| Formula | Space group | Functional | Remark | Mixing energy relative to InAs and GaAs in the P63mc structure [meV atom⁻¹] |
|---|---|---|---|---|
| InGaAs2 | P3m1, #156 | PET-OMAD-S+D3(BJ) (machine-learned potential) | doubtful: the cell and its end members may not have kept one structure | 27.22 |
| InGa3As4 | P3m1, #156 | GFN1-xTB (tight binding) | doubtful: the cell and its end members may not have kept one structure | -119.1 |
| In3GaAs4 | P3m1 | r2SCAN | doubtful: the cell and its end members may not have kept one structure | 25.47 |